Computed values

According to DFT (LDA), SrP (C2/m, no. 12) (remark: doubtful: the average over energy may be far from the value at the Fermi level itself, and can even change the other way) has a DOS within ~0.2 eV of EF of 0.507 states/eV per atom.
According to SevenNet-l3i5 (machine-learned potential), Nb4VCu5 (P4/mmm, no. 123) has an E_f of 0.16 eV/atom.
At the MACE-MPA-0 (machine-learned potential) level, Mg3Y2O6 (R3m) shows a Voigt–Reuss–Hill shear modulus of 45.38 GPa, an E_Hill of 118.3 GPa, a single-crystal elastic constant C11 of 176.9 GPa, a single-crystal elastic constant C12 of 98.01 GPa, a single-crystal elastic constant C13 of 59.06 GPa and a single-crystal elastic constant C33 of 137.6 GPa.
At the DFT (r2SCAN) level, CsPbCO3H (P-6m2, no. 187) (under 1.5 GPa) shows a lattice parameter a of 5.407 angstrom, a c-axis lattice parameter of 4.800 angstrom, a density of 5.481 g/cm^3, an average nearest-neighbor distance ⟨dNN⟩ of 1.855 angstrom, a shortest C–neighbor distance in the first coordination shell of 1.292 angstrom and a distance from C to its farthest first-shell neighbor of 1.292 angstrom.
At the DFT (LDA) level, Fe3Pt (Pm-3n, no. 223) (120° magnetically ordered state) shows a net magnetization of 0.00 Bohr magnetons per atom. In the lab, Fe3Pt (Cu3Au (L1_2) type, ordered, Pm-3m) shows a saturation moment per atom of 2.2 μB (extrapolated to 0 K, magnetization).
At the PET-OMat-S+D3(BJ) (machine-learned potential) level, Th3P4-type U3Sb4 (+2.4% biaxial strain parallel to (111)) shows an E_strained − E_unstrained of 10.64 meV/atom and an average in-plane stress (tensile positive) of 2.694 GPa.
At the DFT-PBEsol level, ordered In0.5Al0.5Se (P4/mmm, no. 123) shows a DOS within ~0.2 eV of EF of 0.442 states/eV per atom and a mean magnitude of the group velocity on the Fermi surface of 8.358 10⁵ m/s.
At the PET-MAD-S 1.6 (machine-learned potential) level, Rh5Al3 (Cmmm, no. 65) shows a frequency of the lowest Γ-point optical mode (negative values denote imaginary frequencies) of 28.03 cm⁻¹.
At the DFT-PBEsol level, LaCoSn6 (P4/mmm, no. 123) shows a DOS within ~0.2 eV of EF of 0.907 states/eV per atom.
According to DFT-PBEsol, Ca2Sb2O7 (P21) (remark: doubtful) has a static εr of 18.6.
At the HSE06+D3(BJ) level, C10H4Br4N2 (Cc, no. 9) (under 6 GPa) shows a theoretical band gap of 3.72 eV.
According to RS-DDH, YbIn2O4 (C2/m, no. 12) (shear strain of +4.5% between the [0001] and [1-100] directions) (remark: 4f levels left out) has a theoretical band gap of 2.16 eV.